First-principles data

According to Boltzmann equation in PET-MAD, on a structure that the potential relaxed and DFT didn't, NaI in R-3m (temperature: 200) has a mean lattice thermal conductivity κ_L at 200 K (BTE, machine learning potential) of 1.69 W m⁻¹ K⁻¹, a lattice thermal conductivity along the most conductive direction at 200 K from the Boltzmann transport equation with a machine-learned potential of 1.85 W m⁻¹ K⁻¹, a lowest directional lattice thermal conductivity at 200 K from the Boltzmann transport equation with a machine-learning interatomic potential of 1.61 W m⁻¹ K⁻¹, a max/min LTC anisotropy at 200 K (MLIP-BTE) of 1.15, a directionally averaged lattice thermal conductivity κ_L of the isotopically pure crystal at 200 K from the phonon BTE with an ML potential of 1.69 W m⁻¹ K⁻¹ and a mean ratio of phonon linewidth to phonon frequency at 200 K from the Boltzmann equation with MLIP force constants of 4.9 %.